According to rev-vdW-DF2, CH3CHOH adsorbed on Ru(0001) precovered with 3.1 Me-amd per nm² (1.59 nm² cell, Me-amd: N,N'-dimethylacetamidinate) has a smallest bond length between C of the adsorbate and Ru of the surface of 2.15 angstrom, a smallest bond length between O of the adsorbate and Ru of the surface of 2.29 angstrom, a r_max(C–H), adsorbate-internal bonds of 1.12 angstrom, a d_C–C of the adsorbed species of 1.51 angstrom, a length of the C–O bond in the adsorbed state of 1.48 angstrom and a length of the O–H bond in the adsorbed state of 1.00 angstrom.

According to rev-vdW-DF2, Al/Ru-terminated RuAl(110) with adsorbed C₂H₅ has a smallest bond length between C of the adsorbate and Ru of the surface of 2.22 angstrom, a smallest bond length between C of the adsorbate and Al of the surface of 2.40 angstrom, a smallest bond length between H of the adsorbate and Ru of the surface of 1.84 angstrom, a r_max(C–H), adsorbate-internal bonds of 1.20 angstrom and a d_C–C of the adsorbed species of 1.50 angstrom.